HSE06 on r²SCAN geometries run on a-In-Zn-O (cation ratio In:Zn = 5:1), Zn atom (bonded to 4 O at 1.92 to 2.05 Å), undefected host, quenched structure no. 1 (remark: such values missed their lab check; a learned potential made the glass) finished: ⁶⁷Zn NQCC (C_Q) = 20.3 MHz
r²SCAN run on non-crystalline In–Ga–Zn oxide with [In]:[Ga]:[Zn] = 4:1:1, In atom (bonded to 5 O; 3.53 Å from the defect) at an O vacancy holding one H (charge +1; as H on metal; the missing O was bonded to 2 In and 1 Ga; nearest metals In at 2.0 Å, In at 2.2 Å, Ga at 2.9 Å, In at 3.3 Å and In at 3.9 Å) (remark: not checked against measurements; a learned potential made the glass; includes a lasting rearrangement of the glass; without the cell's charged background, about 0.2 eV higher per unit of positive charge; with the core hole its sign may differ) finished: initial-state ΔBE(In 1s) vs. the In mean in the defect-free film = 0.32 eV, initial-state In 1s core-level binding energy shift relative to the same atom in the defect-free structure = 0.03 eV
ωB97X-D3(BJ) run on gaseous SnMeEt, name: ethyl(methyl)tin finished: Sn–C interatomic distance (central atom to ligand) = 2.181 Å, C–Sn–C angle = 93 degrees
harmonic transition-state theory on optB88-vdW//rev-vdW-DF2 run on the reaction Al(acac)(CH3)2* → Al(CH3)2* + acac* on Al/Sc-terminated Al3Sc(111), acac: acetylacetonate (remark: the same calculation in rev-vdW-DF2 missed its lab check on barriers; an earlier saddle may be higher) finished: lg(k_fwd/s⁻¹) at 200 °C = 9.0, lg(k_fwd/s⁻¹) at 300 °C = 9.7, lg(k_fwd/s⁻¹) at 400 °C = 10.2, 300 °C reverse rate constant per site at unit coverages, log10(k/s⁻¹) = 9.3, log10 of the reactive sticking probability at 300 °C = 0.0
r²SCAN+rVV10 run on C2H6 on hydroxylated h-La2O3(0001) (10.0 OH/nm²), coverage 0.83 × 10¹⁴ cm⁻², molecular state (remark: one of several forms of this termination; the surface is metastable, as it has a lower form) finished: net atoms-in-molecules (Bader) charge on the adsorbate = -0.01 e, adsorption-induced change in vacuum level, ΔE_vac = -0.03 eV
r²SCAN+rVV10 run on a 5-atom Ta cluster on TiN(111), with a full layer of O in the places of the next N, lowest form found, unreacted with the surface (remark: this method missed its lab check; a much lower form may have been missed; a larger cell may hold a lower, longer shape; rests on an intact structure that is metastable against reacting with the surface; an idealized termination) finished: binding energy of one atom to the rest of the adsorbed cluster, relative to an isolated adatom (positive if bound) = 0.94 eV
HSE06 on r²SCAN geometries run on non-crystalline In–Ga–Zn oxide with [In]:[Ga]:[Zn] = 1:1:2, O atom (bonded to 1 Ga and 3 Zn; 2.82 Å from the defect) at an O vacancy holding one H (charge +1; as H on metal; the missing O was bonded to 2 Ga and 1 Zn; nearest metals Ga at 1.7 Å, Ga at 1.9 Å, Zn at 2.0 Å, In at 3.2 Å and Zn at 3.4 Å) (remark: such values missed their lab check; a learned potential made the glass) finished: C_Q(¹⁷O) = 2.53 MHz
HSE06 on r²SCAN geometries run on melt-quenched amorphous InGaZnO4 (quench rate 270 K/ps), O atom (bonded to 2 In and 1 Ga at 1.84 to 2.29 Å), undefected host, quenched structure no. 6 (remark: such values missed their lab check; a learned potential made the glass) finished: C_Q(¹⁷O) = 6.10 MHz
r²SCAN+rVV10 run on NiAl(110) with 1.1 Cl per square nanometre adsorbed on its terrace, etch step *Al + *Cl → AlCl(g) (the Al is an adatom, and takes Cl from the terrace), periodic surface cell, 0.92 nm² in area (remark: not checked against measurements; a higher saddle may lie on the way) finished: ΔE‡ = 0.12 eV, energy barrier of the back reaction from the adsorbed products = 1.35 eV, effective barrier including desorption, defined as the largest rise from any state to a later state = 2.86 eV
r²SCAN run on wurtzite Al0.67Sc0.33N containing 8.33 at.% gallium relative to total cations, (0001)-oriented film at +2% epitaxial strain, biaxial, one Al28Sc16Ga4N48 special quasirandom structure, uniform switching through the hexagonal layered (h-BN-type) phase (remark: not checked against measurements) finished: ΔE_sw (switching barrier) = 141.0 meV per formula unit, energy difference between the reversed and initial states at fixed dopant positions = 2.6 meV per formula unit
transition-state theory on r²SCAN+rVV10 run on hydroxylated ZrO2(-111) in the monoclinic phase, with 4.5 bridging OH/nm², H2O adsorbed on a full inhibitor layer of acetylacetone (enol) (bound by Hacac + OH* → C5H7O2* + H2O; 3.0 per nm²), 1.33 nm² of surface per supercell (remark: this method missed its lab check on layers' densities and losses) finished: Arrhenius activation energy of molecular desorption at 250 °C = 0.77 eV, log10 of the prefactor of molecular desorption in s⁻¹ at 250 °C = 16.7, base-10 logarithm of the rate constant for desorption of the intact molecule in s⁻¹ at 150 °C = 7.6, base-10 logarithm of the rate constant for desorption of the intact molecule in s⁻¹ at 250 °C = 9.3, base-10 logarithm of the rate constant for desorption of the intact molecule in s⁻¹ at 350 °C = 10.5, base-10 logarithm of the rate constant for desorption of the intact molecule in s⁻¹ at 450 °C = 11.3
HSE06 on r²SCAN geometries run on amorphous In-Ga-Zn oxide (In:Ga:Zn = 3:1:2), Zn atom (bonded to 4 O; 2.60 Å from the defect) at an O vacancy holding one H (charge +1; as H on metal; the missing O was bonded to 2 In and 2 Zn; nearest metals Zn at 1.8 Å, In at 2.1 Å, In at 2.5 Å, Zn at 2.6 Å and In at 3.1 Å) (remark: such values missed their lab check; a learned potential made the glass) finished: ⁶⁷Zn NQCC (C_Q) = 22.0 MHz